Calculated properties

Calculations on Se₂PtS₆ in C2/m with r2SCAN+D3(BJ) yield a volume of 21 Å³ per atom.
Calculations on Mg_Ge (4-fold site) in titanite-type CaGe₂O₅ in C2/c (doped with 12.5% magnesium) with DFT-r2SCAN yield a lattice constant a of 6.670 Å, a lattice constant b of 8.850 Å, a lattice constant c of 7.057 Å, a mean distance from the doped site to its 4 nearest neighbours of 1.928 Å and a change in volume per atom of 2.777 %.
Calculations on Ge_P (site 4 of 8) in ordered Ta₀.₃₇₅Nb₀.₆₂₅P in Cm (1 out of 16) with r2SCAN+SOC (remark: doubtful: it includes the strain energy of another functional's geometry) yield a substitution energy of 1.9 eV.
Calculations on Ba2SO in Pnnm with DFT-HSE06 yield a density of 4.922 g/cm³, a mean distance to the nearest neighbour of 2.769 Å, a mean distance from O to its 6 nearest neighbours of 2.946 Å and a mean distance from S to its 6 nearest neighbours of 3.126 Å.
Calculations on Nb3In in Pm-3n with DFT (LDA) yield a density of states within about 0.4 eV of the Fermi level of 1.319 states/eV per atom.
Calculations on neutral V_Sr in SrRhGe₃ in I4mm (supercell size: 25 atoms) with DFT-PBEsol yield a density of states within about 0.4 eV of the Fermi level of 0.472 states/eV per atom.
Calculations on neutral V_Li in Cs₂LiBi in Cmcm (32-atom host supercell, chemical potentials taken from the elemental phases) with DFT-HSE06 (remark: doubtful: it includes the strain energy of another functional's geometry) yield a formation energy of 1.6 eV.
Calculations on neutral V_Ti (15-fold site) in Ti₃AlO in Cmcm (supercell size: 30 atoms) with DFT-r2SCAN yield a largest shift of a host atom of 0.091 Å.
With PBEsol+D3, we obtain for Ba_Sr in SrZnF₄ in C2/c (1 out of 4) (remark: doubtful: it includes the strain energy of another functional's geometry) a substitution energy of 0.3 eV.
With MS1, we obtain for neutral V_Mo (6-fold site) in ZrMoCN in P3 (36-atom host supercell, chemical potentials taken from the elemental phases) (remark: doubtful: it includes the strain energy of another functional's geometry) a formation energy of 2.3 eV.
With DFT-PBEsol, we obtain for Zn substituting for Co in NbVCo2 in P4/mmm (1 in 16) a lattice constant a of 2.791 Å, a lattice constant c of 6.506 Å, a mean distance from the doped site to its 4 nearest neighbours of 2.544 Å and a change in volume per atom of 1.045 %.
With PET-OMAD-S+D3(BJ) (machine-learned potential), we obtain for In₂AlGa₃Se₆ in Cm a formation energy of -0.5 eV per atom.
Calculations on MnNi₃Se₆ in R3̄ with MACE-MPA-0 (machine-learned potential) yield a shear modulus (Hill average) of 28.73 GPa, a Young's modulus (Hill average) of 73.26 GPa, an elastic constant C11 of 118.1 GPa, an elastic constant C12 of 49.79 GPa, an elastic constant C13 of 31.04 GPa and an elastic constant C33 of 61.97 GPa.
Calculations on GaBN2 in P-4m2 with rSCAN yield a calculated band gap of 3.7 eV.
With DFT-r2SCAN, we obtain for the (110) surface of CoB in I41/amd (6.2 Å film) a work function of 5.3 eV.
Calculations on N substituting for O (site 5 of 8) in ScAlNb2O8 in Cm (1 in 32) with DFT-HSE06 yield a lattice constant a of 12.46 Å, a lattice constant b of 3.832 Å, a lattice constant c of 6.700 Å, a mean distance from the doped site to its 2 nearest neighbours of 1.976 Å and a change in volume per atom of 0.546 %.
With PET-OMat-S (machine-learned potential), we obtain for HfPdCuSi2 in I-4m2 a volume of 15 Å³ per atom.
With DFT (LDA), we obtain for the (110) surface of ScAg2Zn in P4mm (7.0 Å film) (remark: doubtful: it includes the strain energy of another functional's geometry) a surface energy of 1.4 J/m².
With DFT-r2SCAN, we obtain for Zn_Si in NiSi in Pmmn (1 out of 16) (remark: doubtful: the k-mesh, or the interpolation on it, may be too coarse) a lattice constant a of 3.005 Å and a lattice constant b of 3.226 Å.
With HSEsol, we obtain for the (010) face of Sr₂Ag₂Ge in C2/c (6.0 Å slab) a calculated band gap of 0.0 eV.
Calculations on CsInBr₂ in C2/c with PET-OMAD-S (machine-learned potential) yield a volume of 40 Å³ per atom.
Calculations on MnPtSe₄ in P2/m with MACE-MPA-0 (machine-learned potential) (remark: doubtful: it includes the strain energy of another functional's geometry) yield a formation energy of -0.4 eV per atom.
With MS-B86bl, we obtain for Pt_Pd in NbPdSi in Pnma (1 out of 8) (remark: doubtful: it includes the strain energy of another functional's geometry) a substitution energy of -0.4 eV.
Calculations on the (112̄0) face of V₂PdAgS₄ in P3̄m1 (4.7 Å slab) with DFT-r2SCAN yield a density of states within about 0.2 eV of the Fermi level of 0.700 states/eV per atom.
Calculations on TiHf₂NbC₄ in R3m with DFT-HSE06 yield a density of states within about 0.4 eV of the Fermi level of 0.176 states/eV per atom.
With DFT (LDA), we obtain for Cr₄SnS₈ in F4̄3m a density of states within about 0.4 eV of the Fermi level of 0.322 states/eV per atom, a spin polarisation near the Fermi level of 73.46 % and a largest spin moment on one atom of 2.806 μB.
Calculations on Ni substituting for Ga in wurtzite GaP in P63mc (1 in 18) with DFT (LDA) (remark: doubtful: it includes the strain energy of another functional's geometry) yield a substitution energy of 1.5 eV.
Calculations on neutral Oᵢ in Ba₂Au₃Si in Pmm2 (24-atom host supercell, chemical potentials taken from the elemental phases) with DFT-r2SCAN yield a formation energy of -4.2 eV.
With DFT-HSE06, we obtain for the (100) face of Nb₈In in I4/mmm (19.7 Å slab) a density of states within about 0.2 eV of the Fermi level of 0.826 states/eV per atom.
Calculations on the (001) face of Pt₄NiCu₄ in I4/mmm (5.5 Å slab) with DFT (LDA) (remark: doubtful: it includes the strain energy of another functional's geometry) yield a surface energy of 2.7 J/m².
With optB88-vdW, we obtain for Sb substituting for Ge (site 1 of 4) in Ni6PtGe4 in P3m1 (1 in 12) (remark: doubtful: it includes the strain energy of another functional's geometry) a substitution energy of -0.2 eV.
Calculations on the (100) surface of Ti2Al5 in C2/m (17.0 Å film) with DFT-r2SCAN yield a mean distance to the nearest neighbour of 2.713 Å, a distance between the film's outermost nuclei of 14.96 Å and a shortest distance between two atoms of 2.629 Å.